Task: estimate the LDA result for a neutral As-on-Zn antisite in rhombohedral ZnSiPAs (R3m, rhombohedral) (pure-element reservoirs, 28-atom supercell).
Answer: formation enthalpy 2.0 eV

Task: estimate the LDA result for a freestanding sheet of trigonal TiAsI (P3m1, trigonal) (1L).
Answer: formation energy -0.7 eV per atom

Q: What does LDA give for a freestanding sheet of monoclinic ordered SnS1.5Se0.5 (C2/m, monoclinic) (1L)?
A: The ionization potential is 6.3 eV.

Task: estimate the PBEsol result for beta-FeP4 (C2/c, monoclinic).
Answer: calculated lowest direct bandgap 0.947 eV
Measurements on FeP4 (monoclinic, P21/c) find a band gap of 0.32 eV (300 K, thermal gap, twice the resistivity activation energy, resistivity vs temperature).

Q: What does PBE give for O on the N site in tetragonal Sc3InN (P4/mmm, tetragonal) (doped with 25% oxygen and biaxially strained by -0.5% in the (001) plane)?
A: The DOS near E_F (about ±0.4 eV) is 0.513 states/eV per atom.

Task: estimate the PBE result for tetragonal TaP4 (101) (P4/mmm, tetragonal) (thickness t = 10.8 Å).
Answer: DOS near E_F (about ±0.2 eV) 0.452 states/eV per atom

Q: What does PBEsol give for Pt2Ni2SiGe3 (I4mm) (remark: doubtful: the average over energy may be far from the value at the Fermi level itself, and can even change the other way)?
A: The DOS near E_F (about ±0.4 eV) is 0.271 states/eV per atom.

Q: What does PBEsol give for the (100) surface of Cd2Al5 (I4/mmm) (5.9 Å film)?
A: The surface energy σ is 0.8 J/m^2.

Q: What does PBE give for In3Al2N2As3 (Cm)?
A: The mean atomic volume is 20 Å³/atom.

Task: estimate the HSE06@PBE result for a (10-10) film of ZnSe (about 14 Å thick, with Te for the outermost Se).
Answer: ionization potential 5.4 eV

Q: What does PBE give for a neutral vacant Si site (next to 3 Ge and 1 Sn) in monoclinic ordered Sn0.3Ge0.3Si0.4 (Cm, monoclinic) (pure-element reservoirs, 30-atom supercell) (remark: doubtful)?
A: The formation enthalpy is 1.9 eV.

Q: What does r2SCAN+D3(BJ) give for rhombohedral BaCu2Ga (R-3m, rhombohedral)?
A: The calculated E_gap is 0.0 eV.

Q: What does SevenNet-0 (machine-learned potential) give for tetragonal TiAuAg2 (110) (P4/mmm, tetragonal) (thickness t = 7.1 Å)?
A: The surface energy σ is 0.8 J/m^2.

Task: estimate the r2SCAN result for cubic ordered Hf0.75Zr0.25N (Pm-3m, cubic).
Answer: K_0 285 GPa

Q: What does r2SCAN+SOC give for a neutral Ag-on-Cu antisite in tetragonal AgCuIn4 (I422, tetragonal) (pure-element reservoirs, 24-atom supercell) (remark: doubtful: it includes the strain energy of another functional's geometry)?
A: The formation enthalpy is -0.2 eV.

Q: What does PBEsol give for the (001) surface of Pd4Se (P-421c) (8.5 Å film)?
A: The WF is 4.8 eV.